First-principles data

According to r²SCAN, cubic Nb15In (Pm-3m) has a lattice parameter along the a axis of 6.633 Å.

At the r²SCAN level, Al4P3As (P-4m2) shows a lattice parameter along the a axis of 3.910 Å and a c lattice constant of 11.04 Å.

According to r²SCAN, tetragonal Cs2HfBrI5 (I4mm) has a lattice parameter along the a axis of 8.322 Å and a c lattice constant of 11.57 Å.

According to r²SCAN, a silver substitutional on tantalum in tetragonal nickel tantalate (NiTa2O6) (P4_2/mnm) (on 1 of 8 sublattice sites) has a lattice parameter along the a axis of 4.714 Å, a c lattice constant of 9.073 Å, an average nearest-neighbor distance at the 6-coordinate dopant site of 2.080 Å and a ΔV/V (per-atom volumes) of -0.708 %.

According to r²SCAN, a vanadium substitutional on titanium in Ti2AlC MAX phase (on 1 of 16 sublattice sites) has a lattice parameter along the a axis of 3.046 Å, a c lattice constant of 13.66 Å, an average nearest-neighbor distance at the 3-coordinate dopant site of 2.030 Å and a ΔV/V (per-atom volumes) of -1.003 %.

At the HSE06+D3 level, tetragonal SrBiSe2F (P4/nmm) shows a lattice parameter along the a axis of 4.128 Å, a c lattice constant of 14.63 Å, a volumetric mass density of 6.309 g/cm³, a mean nearest-neighbor separation of 2.636 Å and an average interlayer distance d of 14.63 Å.

According to r2SCAN+D3(BJ), orthorhombic NbMoS4 (Pmmn) has a lattice parameter along the a axis of 3.260 Å, a b-axis length of 12.13 Å, a c lattice constant of 5.650 Å, a volumetric mass density of 4.713 g/cm³, a mean nearest-neighbor separation of 2.418 Å and an average interlayer distance d of 6.067 Å.

According to HSE06+D3, monoclinic Hf4SnSe9Te (Cm) has a lattice parameter along the a axis of 23.38 Å, a b-axis length of 3.775 Å, a c lattice constant of 9.229 Å, a volumetric mass density of 6.981 g/cm³, a mean nearest-neighbor separation of 2.665 Å and a β angle of the conventional unit cell of 102.5 °.

At the GGA-PBEsol level, Se substituting for Cl in a sheet of RuTlOCl4 (1 in 16) shows a lattice parameter along the a axis of 3.647 Å, a b-axis length of 6.978 Å, a distance between the outermost atomic planes of 3.675 Å, an average nearest-neighbor distance at the doped site of 2.398 Å and a change in the in-plane area per atom of -1.078 %.

At the r²SCAN level, orthorhombic Cs2PdH2 (Pnnm) shows a lattice parameter along the a axis of 6.948 Å, a b-axis length of 8.512 Å and a c lattice constant of 5.532 Å.

According to r²SCAN, Cd substituting for Al in In5AlP4As2 (Pm) (1 in 4) has a lattice parameter along the a axis of 5.920 Å, a b-axis length of 4.176 Å, a c lattice constant of 12.54 Å, an average nearest-neighbor distance at the 4-coordinate dopant site of 2.589 Å and a ΔV/V (per-atom volumes) of 0.821 %.

According to r²SCAN, Si substituting for In in Hf3InN2 (P63/mmc) (1 in 6) has a lattice parameter along the a axis of 3.192 Å, a c lattice constant of 20.06 Å, an average nearest-neighbor distance at the 12-coordinate dopant site of 3.067 Å and a ΔV/V (per-atom volumes) of -1.498 %.